DFT results

formula; symmetry; method; remark; ΔE_mix vs. P-6m2 BN and P-6m2 GaN [meV per atom]
GaB5N6; P-62m, No. 189; LAK; doubtful: it includes the strain energy of another functional's geometry; 168.3